We ran PET-OMAD-S (machine-learned potential) on cubic Rb3AgCl4 in Pm-3m (remark: doubtful: the cell and its end members may not have kept one structure) and found that its energy of mixing from RbCl and AgCl in the Fm-3m structure is 111.4 meV/atom.